Relaxed structures from a DFT study of Al on Cd's site at the Te core of the Frank partial of interstitial type in CdTe (F-43m)

They can include metastable forms and reference structures, such as a clean host or a free molecule. Learned potentials proposed many of the starting structures, and made any amorphous part.

The defect in the dipole's cell (AlCd311Te312, charge +1), relaxed in r2SCAN:
624
Lattice="24.1519 -24.6526 0.0031 23.9229 24.6526 -0.1369 0 0 18.5481" pbc="T T T"
Cd 41.663 2.283 -0.112
Te 33.542 3.315 -0.059
Cd 35.859 5.041 -0.057
Te 28.042 7.085 -0.077
Cd 22.593 8.016 -0.065
Cd 30.719 8.1 -0.103
Cd 38.485 9.27 -0.134
Te 22.673 10.866 -0.087
Te 30.76 10.977 -0.118
Cd 25.368 11.792 -0.102
Cd 17.41 12.196 -0.064
Te 27.929 -15.616 -0.031
Cd 30.617 -14.764 -0.028
Te 14.684 -12.537 0.014
Te 30.631 -11.949 -0.026
Te 22.633 -11.827 -0.024
Cd 17.25 -11.272 -0.008
Cd 33.398 -11.338 -0.021
Cd 25.302 -10.851 -0.028
Te 33.357 -8.489 -0.021
Te 17.357 -8.42 0.001
Cd 12.036 -8.145 0.018
Te 25.337 -8.011 -0.024
Cd 36.134 -7.938 -0.008
Cd 19.932 -7.169 -0.016
Cd 28.041 -7.11 -0.023
Te 12.195 -5.304 0.044
Cd 6.766 -5.115 0.01
Te 36.084 -5.063 0.032
Te 19.953 -4.301 -0.012
Te 28.098 -4.26 -0.018
Cd 30.841 -3.428 -0.011
Cd 22.636 -3.31 -0.018
Te 22.609 -0.451 -0.018
Te 30.851 -0.542 0.017
Cd 17.052 0.341 0.008
Cd 33.58 0.352 -0.006
Cd 25.337 0.458 -0.013
Te 17.022 3.336 0.038
Te 25.306 3.31 -0.037
Cd 28.034 4.228 -0.044
Cd 19.757 4.265 -0.018
Te 19.864 7.143 -0.049
Te 11.858 8.54 0.018
Cd 14.694 8.789 -0.008
Te 14.631 11.651 -0.029
Cd 11.836 5.781 0.261
Cd 37.745 1.981 1.091
Cd 40.502 -1.369 2.004
Te 8.069 1.55 2.01
Te 43.124 -2.34 2.108
Cd 13.682 -1.034 2.115
Cd 45.506 2.392 2.124
Cd 24.155 23.221 2.128
Te 40.24 -5.803 2.185
Cd 42.991 -5.145 2.167
Te 15.997 -4.687 2.246
Cd 8.065 -1.245 2.237
Te 40.362 1.415 2.199
Cd 5.365 2.4 2.174
Te 12.864 4.102 2.216
Te 37.401 4.517 2.241
Cd 39.962 5.764 2.154
Te 32.102 7.18 2.215
Cd 26.667 8.014 2.24
Cd 34.559 8.679 2.162
Te 26.725 10.864 2.216
Te 34.684 11.529 2.183
Cd 21.373 11.869 2.234
Cd 29.391 11.882 2.201
Te 21.409 14.705 2.204
Te 29.451 14.739 2.185
Cd 24.1 15.602 2.193
Cd 32.035 15.944 2.185
Cd 16.084 16.036 2.223
Te 24.108 18.435 2.164
Cd 26.758 19.412 2.169
Te 24.218 -23.262 2.263
Te 21.396 -19.445 2.289
Cd 24.018 -18.424 2.281
Te 16.009 -16.07 2.315
Te 31.929 -15.749 2.279
Te 23.964 -15.598 2.288
Cd 18.607 -14.91 2.298
Cd 26.619 -14.633 2.283
Te 34.687 -12.354 2.317
Te 18.654 -12.074 2.307
Te 26.633 -11.805 2.292
Cd 13.281 -11.749 2.326
Cd 21.264 -10.929 2.295
Cd 29.334 -10.934 2.291
Te 37.425 -9.041 2.304
Te 21.306 -8.079 2.299
Te 29.361 -8.099 2.296
Cd 15.938 -7.551 2.284
Cd 32.113 -7.361 2.295
Cd 23.979 -7.084 2.297
Te 8.218 -5.873 2.304
Te 32.137 -4.494 2.307
Te 24.02 -4.232 2.296
Cd 18.552 -3.398 2.309
Cd 26.731 -3.318 2.302
Te 2.878 -2.404 2.282
Te 18.502 -0.508 2.316
Te 26.741 -0.464 2.304
Cd 29.471 0.433 2.332
Cd 21.209 0.476 2.299
Te 21.165 3.336 2.297
Te 29.434 3.298 2.277
Cd 23.908 4.228 2.284
Cd 32.135 4.276 2.254
Cd 15.648 4.604 2.28
Te 5.056 5.209 2.26
Cd 7.698 6.1 2.273
Te 23.959 7.078 2.255
Te 15.84 7.515 2.29
Cd 18.595 8.227 2.272
Te 18.642 11.082 2.254
Cd 13.339 12.752 2.291
Te 13.413 -8.903 2.351
Cd 10.776 -4.597 2.38
Cd 34.92 -3.819 2.368
Te 10.882 -1.758 2.442
Te 34.883 -0.882 2.357
Cd 10.543 9.477 2.369
Cd 37.062 0.022 4.008
Te 39.053 -2.043 4.329
Cd 44.407 -1.418 4.431
Cd 11.783 5.482 4.421
Te 22.887 22.243 4.446
Cd 25.51 -22.239 4.536
Cd 38.914 -4.827 4.503
Te 4.009 1.437 4.472
Te 44.301 1.39 4.451
Cd 8.974 2.37 4.53
Te 41.395 5.077 4.479
Te 35.96 7.913 4.48
Cd 30.72 8.101 4.533
Cd 38.485 9.278 4.493
Te 30.76 10.977 4.519
Cd 25.373 11.795 4.535
Cd 33.292 12.314 4.505
Te 25.424 14.638 4.51
Te 17.37 15.002 4.542
Cd 28.085 15.63 4.503
Cd 20.115 15.708 4.521
Te 20.13 18.526 4.485
Te 28.101 18.472 4.479
Cd 22.811 19.415 4.483
Te 25.307 -19.415 4.593
Cd 20.083 -18.524 4.613
Cd 27.939 -18.438 4.585
Te 20.009 -15.711 4.618
Te 27.927 -15.62 4.595
Cd 30.611 -14.762 4.581
Cd 22.636 -14.655 4.61
Te 14.685 -12.528 4.636
Te 30.63 -11.945 4.608
Te 22.633 -11.821 4.616
Cd 33.391 -11.308 4.634
Cd 17.243 -11.244 4.612
Cd 25.303 -10.85 4.613
Te 9.5 -9.492 4.645
Te 33.357 -8.468 4.62
Te 17.335 -8.392 4.601
Te 25.338 -8.009 4.617
Cd 36.138 -7.933 4.628
Cd 19.925 -7.18 4.617
Cd 28.044 -7.11 4.618
Cd 6.785 -5.09 4.598
Te 19.963 -4.314 4.609
Te 28.096 -4.259 4.623
Cd 14.685 -3.941 4.638
Cd 30.84 -3.431 4.625
Cd 22.64 -3.309 4.612
Te 6.835 -2.257 4.561
Cd 4.147 -1.381 4.591
Te 22.619 -0.452 4.61
Cd 17.108 0.424 4.639
Cd 33.575 0.354 4.636
Cd 25.343 0.458 4.62
Cd 41.648 2.278 4.551
Te 25.312 3.311 4.602
Te 33.543 3.318 4.577
Te 16.97 3.374 4.592
Cd 28.037 4.23 4.595
Cd 19.73 4.263 4.604
Cd 35.855 5.055 4.578
Te 8.979 5.171 4.596
Te 19.864 7.142 4.591
Te 28.043 7.086 4.558
Cd 22.594 8.014 4.575
Te 11.844 8.32 4.626
Cd 14.649 8.755 4.591
Te 22.678 10.865 4.55
Te 14.598 11.615 4.608
Cd 17.379 12.171 4.567
Cd 12.019 -8.125 4.676
Te 36.087 -5.058 4.67
Te 14.592 -1.08 4.702
Te 30.849 -0.544 4.658
Te 12.132 -5.283 4.753
Te 11.719 1.769 4.922
Cd 11.565 -1.087 5.075
Cd 37.727 1.991 5.675
Cd 40.495 -1.37 6.644
Te 43.116 -2.34 6.746
Cd 45.57 2.385 6.75
Te 40.233 -5.803 6.821
Cd 42.983 -5.145 6.804
Te 7.671 1.395 6.785
Te 40.321 1.41 6.845
Cd 39.952 5.769 6.787
Cd 34.558 8.672 6.803
Te 34.685 11.521 6.822
Cd 29.391 11.881 6.837
Te 21.408 14.701 6.838
Te 29.445 14.737 6.824
Cd 24.1 15.599 6.826
Cd 32.02 15.957 6.819
Te 24.118 18.432 6.798
Cd 26.77 19.412 6.793
Cd 24.159 23.239 6.754
Te 24.293 -23.241 6.878
Te 21.404 -19.453 6.925
Te 29.211 -19.398 6.916
Cd 24.02 -18.426 6.911
Te 16.003 -16.064 6.946
Te 31.911 -15.707 6.915
Te 23.973 -15.6 6.923
Cd 18.598 -14.896 6.929
Cd 26.632 -14.642 6.921
Te 34.692 -12.394 6.93
Te 18.642 -12.058 6.933
Te 26.636 -11.812 6.929
Cd 21.257 -10.927 6.934
Cd 29.337 -10.942 6.93
Te 37.421 -9.043 6.94
Te 21.3 -8.076 6.937
Te 29.366 -8.104 6.934
Cd 15.966 -7.617 6.948
Cd 32.114 -7.351 6.94
Cd 23.973 -7.08 6.933
Te 8.162 -5.86 6.945
Te 16.086 -4.76 6.937
Te 32.144 -4.485 6.945
Te 24.01 -4.229 6.937
Cd 18.599 -3.381 6.928
Cd 26.723 -3.317 6.94
Te 2.881 -2.401 6.896
Cd 8.083 -1.413 6.936
Te 18.537 -0.499 6.94
Te 26.73 -0.463 6.948
Cd 21.232 0.482 6.926
Cd 5.064 2.449 6.867
Te 21.155 3.341 6.922
Te 29.434 3.296 6.915
Cd 23.899 4.229 6.915
Cd 32.135 4.274 6.891
Te 37.396 4.509 6.872
Cd 7.716 6.158 6.904
Te 23.963 7.079 6.892
Te 32.099 7.178 6.852
Te 15.815 7.505 6.924
Cd 26.671 8.013 6.876
Cd 18.589 8.226 6.905
Cd 10.543 9.418 6.918
Te 26.724 10.863 6.854
Te 18.634 11.078 6.887
Cd 21.369 11.864 6.866
Cd 13.335 12.751 6.929
Cd 16.079 16.035 6.857
Cd 13.285 -11.769 6.957
Te 13.423 -8.926 6.981
Cd 34.928 -3.806 7.005
Te 34.906 -0.868 6.992
Cd 29.462 0.431 6.971
Cd 15.908 4.562 6.973
Cd 10.674 -4.512 7.07
Te 12.98 4.726 7.092
Te 10.756 -1.743 7.595
Te 12.028 2.137 7.629
Cd 37.067 0.032 8.679
Te 14.532 -0.914 8.833
Cd 9.234 2.528 8.761
Te 39.051 -2.048 8.972
Cd 38.913 -4.832 9.144
Cd 44.409 -1.416 9.064
Te 44.314 1.393 9.062
Te 41.394 5.081 9.108
Te 35.962 7.902 9.117
Cd 38.485 9.268 9.131
Cd 33.291 12.317 9.139
Te 25.412 14.632 9.148
Cd 28.071 15.618 9.14
Te 20.136 18.535 9.118
Te 28.07 18.458 9.125
Cd 22.818 19.421 9.111
Te 22.892 22.249 9.07
Cd 25.452 -22.228 9.238
Te 25.296 -19.406 9.236
Cd 20.082 -18.52 9.241
Cd 27.929 -18.431 9.237
Te 20.004 -15.707 9.245
Te 27.93 -15.615 9.246
Cd 22.635 -14.66 9.24
Te 22.634 -11.826 9.247
Cd 33.399 -11.337 9.248
Cd 25.303 -10.852 9.245
Te 25.337 -8.011 9.248
Cd 28.042 -7.11 9.249
Cd 14.66 -3.77 9.155
Cd 4.07 -1.401 9.246
Cd 17.043 0.345 9.25
Te 3.935 1.417 9.214
Cd 41.661 2.284 9.162
Te 25.304 3.31 9.235
Te 33.542 3.315 9.214
Cd 28.032 4.227 9.23
Cd 19.753 4.266 9.248
Cd 35.859 5.04 9.215
Te 9.058 5.255 9.214
Te 19.865 7.143 9.222
Te 28.041 7.085 9.196
Cd 22.594 8.015 9.208
Cd 30.718 8.099 9.171
Te 22.672 10.865 9.187
Te 30.76 10.976 9.156
Te 14.631 11.655 9.242
Cd 25.367 11.789 9.171
Cd 17.411 12.198 9.207
Te 17.384 15.024 9.177
Cd 20.13 15.718 9.156
Cd 30.619 -14.765 9.254
Te 14.687 -12.539 9.272
Te 30.632 -11.949 9.252
Cd 17.25 -11.268 9.263
Te 9.504 -9.488 9.269
Te 33.358 -8.488 9.251
Te 17.356 -8.416 9.268
Cd 12.036 -8.145 9.303
Cd 36.135 -7.937 9.266
Cd 19.932 -7.166 9.257
Te 12.193 -5.302 9.335
Cd 6.751 -5.118 9.269
Te 36.085 -5.062 9.306
Te 19.952 -4.298 9.267
Te 28.099 -4.261 9.255
Cd 30.841 -3.428 9.262
Cd 22.635 -3.309 9.259
Te 6.739 -2.295 9.264
Te 22.599 -0.45 9.262
Te 30.852 -0.543 9.292
Cd 33.58 0.351 9.268
Cd 25.329 0.457 9.266
Te 17.016 3.34 9.298
Te 11.857 8.549 9.3
Cd 14.692 8.792 9.25
Cd 11.824 5.792 9.566
Cd 37.745 1.98 10.364
Te 8.076 1.544 11.241
Cd 40.503 -1.369 11.278
Cd 42.99 -5.145 11.441
Te 43.125 -2.34 11.382
Cd 13.658 -1.089 11.356
Cd 5.363 2.393 11.43
Cd 45.503 2.394 11.398
Cd 39.961 5.764 11.426
Cd 34.558 8.671 11.435
Cd 32.033 15.946 11.449
Te 24.098 18.432 11.439
Cd 26.747 19.407 11.44
Cd 24.122 23.223 11.408
Te 24.215 -23.259 11.536
Te 40.239 -5.803 11.46
Te 15.992 -4.687 11.52
Cd 8.004 -1.236 11.522
Te 40.361 1.415 11.474
Te 12.86 4.093 11.508
Cd 32.134 4.274 11.527
Te 37.4 4.516 11.514
Cd 15.635 4.625 11.507
Te 5.057 5.202 11.538
Te 23.957 7.075 11.529
Te 32.1 7.177 11.489
Cd 26.665 8.011 11.513
Cd 18.598 8.231 11.538
Te 26.724 10.862 11.49
Te 18.641 11.084 11.527
Te 34.683 11.521 11.456
Cd 21.373 11.869 11.506
Cd 29.39 11.882 11.472
Te 21.406 14.704 11.478
Te 29.449 14.74 11.457
Cd 24.096 15.599 11.466
Cd 16.084 16.036 11.497
Te 21.393 -19.443 11.563
Cd 24.013 -18.422 11.556
Te 16.007 -16.07 11.584
Te 31.928 -15.762 11.561
Te 23.962 -15.597 11.563
Cd 18.605 -14.91 11.57
Cd 26.617 -14.633 11.558
Te 34.685 -12.345 11.593
Te 18.652 -12.074 11.578
Cd 13.289 -11.78 11.592
Te 26.632 -11.805 11.566
Cd 21.264 -10.933 11.567
Cd 29.333 -10.933 11.566
Te 37.425 -9.041 11.578
Te 13.431 -8.934 11.614
Te 21.308 -8.083 11.569
Te 29.361 -8.099 11.57
Cd 15.945 -7.557 11.557
Cd 32.113 -7.361 11.567
Cd 23.981 -7.086 11.57
Te 8.21 -5.864 11.571
Te 32.138 -4.494 11.58
Te 24.023 -4.235 11.569
Cd 34.921 -3.819 11.642
Cd 18.555 -3.418 11.594
Cd 26.734 -3.32 11.575
Te 2.84 -2.41 11.568
Te 34.884 -0.882 11.631
Te 18.457 -0.514 11.596
Te 26.739 -0.465 11.578
Cd 29.47 0.432 11.606
Cd 21.188 0.469 11.574
Te 21.159 3.33 11.567
Te 29.433 3.296 11.551
Cd 23.905 4.223 11.556
Cd 7.702 6.085 11.553
Te 15.84 7.525 11.557
Cd 10.535 9.49 11.639
Cd 13.339 12.751 11.563
Cd 10.781 -4.629 11.662
Te 10.881 -1.723 11.942
Cd 37.063 0.023 13.282
Te 39.054 -2.043 13.604
Cd 44.397 -1.417 13.711
Te 4.013 1.436 13.739
Te 44.3 1.391 13.726
Cd 11.786 5.52 13.67
Te 22.875 22.242 13.732
Cd 25.51 -22.239 13.807
Cd 38.914 -4.827 13.777
Te 6.8 -2.272 13.835
Cd 8.896 2.338 13.782
Cd 41.646 2.28 13.826
Te 41.391 5.079 13.753
Te 28.039 7.083 13.832
Te 35.959 7.909 13.754
Cd 30.717 8.094 13.807
Cd 38.487 9.267 13.767
Te 22.678 10.869 13.825
Te 30.751 10.969 13.793
Cd 25.374 11.794 13.809
Cd 17.379 12.171 13.842
Cd 33.284 12.295 13.778
Te 25.421 14.637 13.784
Te 17.368 15 13.817
Cd 28.082 15.624 13.776
Cd 20.113 15.706 13.796
Te 20.126 18.524 13.761
Te 28.091 18.467 13.752
Cd 22.807 19.413 13.76
Te 25.305 -19.416 13.866
Cd 20.079 -18.523 13.888
Cd 27.936 -18.441 13.859
Te 20.005 -15.711 13.892
Te 27.924 -15.623 13.869
Cd 30.606 -14.762 13.855
Cd 22.634 -14.656 13.884
Te 14.688 -12.54 13.91
Te 30.628 -11.947 13.883
Te 22.632 -11.823 13.89
Cd 17.244 -11.25 13.886
Cd 33.387 -11.304 13.91
Cd 25.302 -10.851 13.887
Te 9.474 -9.512 13.917
Te 33.356 -8.465 13.895
Te 17.337 -8.396 13.876
Cd 12.02 -8.233 13.942
Te 25.339 -8.011 13.89
Cd 36.138 -7.934 13.902
Cd 19.931 -7.194 13.89
Cd 28.044 -7.11 13.892
Cd 6.774 -5.108 13.87
Te 36.087 -5.059 13.945
Te 19.974 -4.326 13.882
Te 28.098 -4.26 13.896
Cd 14.642 -4.064 13.917
Cd 30.842 -3.432 13.899
Cd 22.651 -3.311 13.886
Cd 4.112 -1.381 13.866
Te 22.611 -0.454 13.879
Te 30.85 -0.545 13.931
Cd 33.577 0.353 13.909
Cd 25.34 0.457 13.891
Cd 17.292 0.588 13.941
Te 25.308 3.309 13.875
Te 33.542 3.316 13.85
Te 16.977 3.444 13.863
Cd 28.035 4.227 13.868
Cd 19.764 4.291 13.878
Te 8.996 5.131 13.871
Cd 35.855 5.05 13.852
Te 19.867 7.16 13.865
Cd 22.601 8.02 13.85
Te 11.84 8.337 13.901
Cd 14.65 8.755 13.864
Te 14.598 11.614 13.882
Te 12.12 -5.386 14.006
Te 14.482 -1.176 13.999
Te 11.666 1.642 14.196
Al 11.814 -1.012 14.309
Cd 37.727 1.99 14.951
Cd 40.492 -1.371 15.922
Te 43.113 -2.341 16.027
Cd 45.573 2.385 16.023
Cd 24.155 23.24 16.035
Te 40.232 -5.805 16.096
Cd 42.982 -5.146 16.081
Te 7.666 1.393 16.079
Te 40.321 1.41 16.12
Cd 5.042 2.44 16.146
Te 37.395 4.509 16.147
Cd 39.951 5.77 16.065
Te 32.098 7.176 16.127
Cd 34.558 8.666 16.078
Te 26.724 10.863 16.129
Te 34.683 11.515 16.096
Cd 21.366 11.862 16.141
Cd 29.39 11.881 16.114
Te 21.407 14.699 16.113
Te 29.444 14.738 16.099
Cd 24.099 15.597 16.102
Cd 16.078 16.034 16.133
Cd 32.02 15.956 16.101
Te 24.118 18.431 16.073
Cd 26.77 19.41 16.071
Te 24.297 -23.241 16.152
Te 21.403 -19.454 16.199
Te 29.212 -19.407 16.186
Cd 24.019 -18.427 16.186
Te 16.001 -16.064 16.226
Te 31.907 -15.723 16.183
Te 23.97 -15.601 16.198
Cd 18.596 -14.898 16.205
Cd 26.628 -14.642 16.194
Te 34.689 -12.392 16.205
Te 18.64 -12.06 16.208
Cd 13.291 -11.795 16.236
Te 26.634 -11.812 16.203
Cd 21.257 -10.931 16.21
Cd 29.334 -10.94 16.204
Te 37.42 -9.047 16.215
Te 21.302 -8.08 16.213
Te 29.365 -8.103 16.209
Cd 15.972 -7.631 16.227
Cd 32.114 -7.35 16.216
Cd 23.975 -7.083 16.207
Te 8.16 -5.856 16.216
Te 16.078 -4.77 16.219
Te 32.144 -4.485 16.22
Te 24.014 -4.231 16.211
Cd 18.599 -3.411 16.192
Cd 26.727 -3.318 16.214
Te 2.878 -2.403 16.181
Cd 8.097 -1.403 16.159
Te 18.532 -0.515 16.224
Te 26.732 -0.464 16.216
Cd 29.463 0.43 16.243
Cd 21.238 0.477 16.202
Te 21.156 3.338 16.199
Te 29.434 3.295 16.189
Cd 23.902 4.227 16.191
Cd 32.135 4.272 16.166
Cd 7.719 6.14 16.17
Te 23.962 7.078 16.168
Te 15.805 7.501 16.203
Cd 26.67 8.013 16.152
Cd 18.584 8.223 16.187
Cd 10.533 9.423 16.2
Te 18.63 11.075 16.162
Cd 13.334 12.747 16.206
Te 13.435 -8.952 16.259
Cd 10.705 -4.587 16.315
Cd 34.928 -3.807 16.279
Te 34.906 -0.868 16.266
Cd 15.914 4.57 16.284
Te 12.975 4.679 16.321
Te 10.854 -1.739 16.587
Te 12.011 2.109 16.904
Cd 37.066 0.033 17.954
Te 14.551 -0.909 18.117
Cd 9.188 2.524 18.094
Te 39.047 -2.048 18.248
Cd 44.412 -1.416 18.342
Te 44.317 1.393 18.335
Cd 38.911 -4.833 18.419
Cd 14.662 -3.758 18.447
Te 41.395 5.081 18.384
Te 35.961 7.902 18.394
Cd 33.292 12.317 18.412
Te 25.416 14.635 18.423
Cd 28.076 15.623 18.417
Cd 20.13 15.718 18.431
Te 20.139 18.534 18.393
Te 28.082 18.465 18.399
Cd 22.821 19.421 18.387
Te 22.895 22.248 18.351
Cd 25.456 -22.234 18.515
Te 25.298 -19.41 18.508
Cd 20.083 -18.521 18.517
Cd 27.929 -18.431 18.507
Te 20.004 -15.708 18.52
Cd 22.635 -14.661 18.516
Te 9.504 -9.489 18.546
Te 6.802 -2.288 18.505
Cd 4.121 -1.405 18.504
Te 3.942 1.412 18.5
Te 9.062 5.259 18.484
Te 17.384 15.022 18.452
